DFT results

* polar orthorhombic ZrO$_2$(110) on cubic RuAl(110): r2SCAN+rVV10 (remark: an idealized interface; this method failed its lab check) inverse interfacial capacitance density including ionic relaxation 0.4 m²/F, relaxed-ion equivalent oxide thickness change ΔEOT 0.2 Å
* tetragonal LaOCl(001) on 3C-Ag(100): r2SCAN+rVV10 (remark: an idealized interface; this method failed its lab check) inverse interfacial capacitance density including ionic relaxation 1.4 m²/F, relaxed-ion equivalent oxide thickness change ΔEOT 0.5 Å
* rhombohedral LiNbO$_3$(11-20) on fcc Ni(100): r2SCAN+rVV10 (remark: it rests on a soft mode; an idealized interface; this method failed its lab check) inverse interfacial capacitance density including ionic relaxation -0.1 m²/F, relaxed-ion equivalent oxide thickness change ΔEOT 0.0 Å
* trigonal Mg(OH)$_2$(0001) on rutile-type RuO$_2$(101): r2SCAN+rVV10 (remark: an idealized interface; this method failed its lab check) inverse interfacial capacitance density including ionic relaxation -13.6 m²/F, relaxed-ion equivalent oxide thickness change ΔEOT -4.7 Å
* tetragonal LaOF(100) on MoSe$_2$ monolayer: r2SCAN+rVV10 (remark: an idealized interface; this method failed its lab check) inverse interfacial capacitance density including ionic relaxation 6.3 m²/F, relaxed-ion equivalent oxide thickness change ΔEOT 2.2 Å
* hexagonal BN(0001) on cubic TiC(100): r2SCAN+rVV10 (remark: an idealized interface; this method failed its lab check) inverse interfacial capacitance density including ionic relaxation 3.0 m²/F, relaxed-ion equivalent oxide thickness change ΔEOT 1.0 Å
* cubic BaF$_2$(111) on ZrS$_2$ monolayer: r2SCAN+rVV10 (remark: an idealized interface; this method failed its lab check) inverse interfacial capacitance density including ionic relaxation 5.4 m²/F, relaxed-ion equivalent oxide thickness change ΔEOT 1.8 Å
* rhombohedral YOF(0001) on hexagonal Co(0001): r2SCAN+rVV10 (remark: an idealized interface; this method failed its lab check) inverse interfacial capacitance density including ionic relaxation -0.6 m²/F, relaxed-ion equivalent oxide thickness change ΔEOT -0.2 Å